First-principles data

According to r2SCAN+rVV10, Cu on the Al site (CuAl) in sodalite-type Al6Ca4O13 (1 in 12) (remark: doubtful) has a calculated widest gap near the Fermi level of 2.309 eV. At the r2SCAN+SOC level, a neutral Sc vacancy defect (VSc) in TaSc2Ba3O9 (P-3m1) (30-atom cell, from the pure elements) shows a formation energy of 15.62 eV.